First-principles data

When ZrIrZnIn [F4̄3m] (uniaxial [110] strain of -1%) is calculated with HSE (remark: doubtful: differences from other cells or methods may come from unequal k-meshes, smearings or other settings), the lowest optical phonon at the zone centre (negative if imaginary) is 99.42 cm⁻¹.